First-principles data

(101) AgBiF₄ surface [P4/mmm, No. 123], F-terminated, with F and AgBi beneath, from the bulk band edges by r2SCAN => ionization energy 6.53 eV
Hf3SnO8 [P2], (001) surface, ending in 2 O over HfSn, from the bulk band edges by HSE06 => ionization energy 8.38 eV
(001) AgScSnS₄ surface [Imma, No. 74], Sn₂S₄-terminated, with Ag beneath, from the bulk band edges by HSE06 => ionization energy 6.34 eV
(010) Ca₄MgS₅ surface [Immm, No. 71], Ca₄MgS₅-terminated, with Ca₄MgS₅ beneath, from the bulk band edges by HSE06 => ionization energy 5.39 eV
Ba2GeTe2Se2 [P21/m], (10-1) surface, ending in Ba over Te, from the bulk band edges by HSE06 => ionization energy 4.43 eV
(110) Ba₂MnTaO₆ surface [I4/mmm, No. 139], Ba₂O₂-terminated, with MnTaO₄ beneath, from the bulk band edges by HSE06 => ionization energy 3.48 eV
(110) MgZnSi₂As₄ surface [I-4, No. 82], MgSiAs₂-terminated, with As beneath, from the bulk band edges by r2SCAN => ionization energy 5.09 eV
(010) VOF₂ surface [P1, No. 1], F-terminated, with F and V₂OF beneath, from the bulk band edges by r2SCAN+U => ionization energy 7.15 eV
ziesite (Cu₂V₂O₇), (11-1) surface, CuO₃-terminated, with CuO beneath, from the bulk band edges by HSE06 => ionization energy 8.01 eV
(11-1) Ba₂SrTeO₆ surface [C2/m, No. 12], O-terminated, with 2 Ba beneath, from the bulk band edges by r2SCAN => ionization energy 4.47 eV
CsCrP2O7 [P21/c], (001) surface, ending in O over O and Cs, from the bulk band edges by r2SCAN+U => ionization energy 6.85 eV
(100) Be₂Sn₂As₃P surface [C2, No. 5], terminated by a half-occupied layer of As, with BeSn beneath, from the bulk band edges by r2SCAN => ionization energy 5.24 eV